Computed values

## TcMo4O14 (R-3m)
r2SCAN+U results
mean atomic volume: 14.8 Å^3/atom

## Al4Ga4Fe7 (P-43m)
DFT (PBEsol) results
formation energy: -0.21 eV per atom

## TiCuS2 (Pm)
r2SCAN+rVV10 results
maximum on-site magnetic moment: 0.78 μB
saturation magnetic polarisation J_s: 0.18 T
absolute spin polarisation at the Fermi level: 99 %
ferromagnetic stabilization energy relative to the lowest competing magnetic order: 8 meV per magnetic atom

## Ni2Hf3Si3 (Cmcm)
r2SCAN meta-GGA results
rigidity modulus: 101.9 GPa
modulus of elasticity: 257 GPa

## CrZn2S4 (Cm)
r2SCAN+rVV10 results
mean atomic volume: 18.8 Å^3/atom

## zinc-blende GeSi (F-43m)
the RPA on a second structure type (on r2SCAN's orbitals) results
relative energy of the rocksalt phase in the random-phase approximation: 453 meV/atom
absolute value of the energy difference with respect to the NaCl-type structure in the random-phase approximation: 453 meV/atom

## NaCl-type scandium monoantimonide
r2SCAN+rVV10 results
calculated band gap E_g: 0.00 eV

## ordered Hg0.4Cd0.6Se0.2S0.8 (I-4m2)
r2SCAN+rVV10 results
magnetic moment: 0.00 μB per atom

## Th4CrO8 (P-4)
r2SCAN meta-GGA results
mean atomic volume: 15.0 Å^3/atom

## ZrVGe2 (Pnnm)
r2SCAN meta-GGA results
mean atomic volume: 16.7 Å^3/atom

## ordered Mg0.75Zn0.25O (Pm-3m)
r2SCAN meta-GGA results
density ρ: 4.46 g/cm^3
decomposition energy (negative if stable): 22 meV/atom
cohesive energy per atom: 4.86 eV per atom

## needle-like strontium hafnium selenide
r2SCAN+rVV10 results
mean atomic volume: 26.1 Å^3/atom

## GdBrF (P63mc), (10-11) surface
r2SCAN+rVV10 results
remark: may be polar
surface energy per unit area: 0.43 J/m²

## Mo2O5 (Pc)
r2SCAN+U results
rigidity modulus: 32 GPa
modulus of elasticity: 80 GPa

## W3V3Sr4Ba2O18 (R-3)
r2SCANh results
formation energy: -2.90 eV per atom

## Ga2PtCoO6 (C2/c)
r2SCAN+U results
maximum on-site magnetic moment: 2.58 μB
saturation magnetic polarisation J_s: 0.00 T
ferromagnetic stabilization energy relative to the lowest competing magnetic order: -2 meV per magnetic atom

## Ag2GaAlS4 (I-4)
G₀W₀@r2SCAN, before the exciton results
one-shot GW bandgap before subtracting the exciton binding energy: 2.90 eV

## BaYCuO3 (Pnma)
r2SCAN meta-GGA results
formation energy: -2.64 eV per atom

## GaLaCa3Sb4 (Pmn21)
r2SCAN meta-GGA results
mean atomic volume: 31.4 Å^3/atom

## VTi2O6 (P21), double counting: following, kelvin: 600
PBEsol+DMFT at 600 K, paramagnetic results
band gap of the paramagnetic state from DMFT: 0.4 eV
largest long-lived local moment along one axis in paramagnetic DMFT: 0.96 μB
largest equal-time local moment along one axis in DMFT: 1.54 μB

## AuAs3 (I-42d), (102) surface
r2SCAN+rVV10 results
electron work function: 5.10 eV

## Rh2NiSb3 (P21/m), no spin
r2SCAN+rVV10 results
formation energy: -0.43 eV per atom

## ZnRhYSi (Cmcm)
r2SCAN meta-GGA results
mean atomic volume: 18.3 Å^3/atom

## FeNa3As2 (Ibam)
r2SCANh results
calculated band gap E_g: 1.39 eV

## WYBa3As5 (P-1)
r2SCAN meta-GGA results
density ρ: 5.45 g/cm^3
decomposition energy (negative if stable): 96 meV/atom
cohesive energy per atom: 4.36 eV per atom

## V3As2Se3 (P1)
HSE06+D3 results
calculated direct gap E_g^dir: 0.78 eV
density ρ: 5.83 g/cm^3

## V2Ba2O5 (P4/mmm)
r2SCAN meta-GGA results
maximum on-site magnetic moment: 1.27 μB
saturation magnetic polarisation J_s: 0.00 T
absolute spin polarisation at the Fermi level: 0.00 %
ferromagnetic stabilization energy relative to the lowest competing magnetic order: -39 meV per magnetic atom

## V4Rh (C2/m)
r2SCAN meta-GGA results
density ρ: 7.70 g/cm^3
decomposition energy (negative if stable): 54 meV/atom
cohesive energy per atom: 5.08 eV per atom
DOS(E_F): 0.69 per eV per atom

## In4Mn3Zn2Bi2Te8 (Pmm2)
r2SCAN+rVV10 results
spin-spiral stabilization energy relative to the most stable collinear configuration: 3.4 meV per magnetic atom
twist rate of the spin spiral: 214 ° per nm
spin-spiral period: 17 Å
deviation from collinearity of the nearest mutually rotated spins in the spin spiral: 84 degrees

## YLa2S5 (P-1), no spin
r2SCAN+rVV10 results
formation energy: -2.35 eV per atom

## silicon monoarsenide (Fd-3m)
r2SCAN meta-GGA results
density ρ: 2.18 g/cm^3
decomposition energy (negative if stable): 243 meV/atom
cohesive energy per atom: 3.64 eV per atom
experiment: SiAs (C2/m): density 3.76 g/cm³

## InNbWN4 (P3m1)
r2SCAN meta-GGA results
mean atomic volume: 12.4 Å^3/atom